Computed values

Task: estimate the RPBE result for the Ta_Cu defect in C16 Al2Cu (remark: not checked against measurements).
Answer: V_rel 14.4 Å³, slope of the defect formation energy versus biaxial strain in the (001) plane (tensile positive) -103 meV/% and formation energy change per unit tensile strain under [100] uniaxial stress -33 meV/%

Q: What does r2SCAN give for the Fe_Ga defect in GaN (global-minimum configuration found for each charge state) (remark: not checked against measurements)?
A: The relaxation volume in charge state 0 is 0.9 Å³, the slope of the defect formation energy versus biaxial strain in the (001) plane (tensile positive) for charge state 0 is -19 meV/% and the dE_f/dε (uniaxial stress ∥ [100], tensile ε > 0, q = 0) is -7 meV/%.

Q: What does PBEsol give for the N_i defect in hexagonal GeO2 (in the lowest-energy configuration along its migration path) (remark: a rival form or path lies close; not checked against measurements)?
A: The relaxation volume for q = -1, EF at the VBM is 7.1 Å³ and the relaxation volume in charge state -1 with the Fermi level at the conduction band minimum is 2.1 Å³.

Task: estimate the r2SCAN result for the Hf_La defect in A-type La2O3 (global-minimum configuration found for each charge state) (remark: not checked against measurements).
Answer: relaxation volume for q = -1, EF at the VBM -2.7 Å³, relaxation volume in charge state -1 with the Fermi level at the conduction band minimum -3.0 Å³, change in formation energy per unit tensile biaxial strain in the (001) plane for charge state -1 with the Fermi level at the valence band maximum -19 meV/%, strain sensitivity of the defect formation energy under [100] uniaxial tensile stress, signed minimum over orientations (q = -1, Fermi level at VBM) -63 meV/% and max. dE_f/dε over orientations (uniaxial stress ∥ [100], tensile ε > 0, q = -1, EF = E_VBM) 27 meV/%

Q: What does r2SCAN give for the V_O defect in θ-Al2O3 (global-minimum configuration found for each charge state) (remark: not checked against measurements)?
A: The relaxation volume in charge state 0 is -1.8 Å³, the slope of the defect formation energy versus biaxial strain in the (001) plane (tensile positive) for charge state 0 is 57 meV/% and the dE_f/dε (uniaxial stress ∥ [100], tensile ε > 0, q = 0) is -14 meV/%.

Task: estimate the PBEsol result for the Ta_Ti defect in hexagonal close-packed Ti (remark: this method missed its lab check).
Answer: V_rel 1.3 Å³, slope of the defect formation energy versus biaxial strain in the (001) plane (tensile positive) 4 meV/% and formation energy change per unit tensile strain under [100] uniaxial stress 1 meV/%

Q: What does DD-r2SCAN give for the Si_Al defect in AlN (global-minimum configuration found for each charge state) (remark: not checked against measurements)?
A: The relaxation volume for q = -1, EF at the VBM is 3.2 Å³, the relaxation volume in charge state -1 with the Fermi level at the conduction band minimum is -3.8 Å³, the change in formation energy per unit tensile biaxial strain in the (001) plane for charge state -1 with the Fermi level at the valence band maximum is -111 meV/%, the strain sensitivity of the defect formation energy under [100] uniaxial tensile stress, signed minimum over orientations (q = -1, Fermi level at VBM) is -55 meV/% and the max. dE_f/dε over orientations (uniaxial stress ∥ [100], tensile ε > 0, q = -1, EF = E_VBM) is -10 meV/%.

Q: What does PBEsol give for interstitial H in rock-salt ZrN (Fm-3m) (in the lowest form on its migration path) (remark: not checked against measurements)?
A: The V_rel is 2.7 Å³.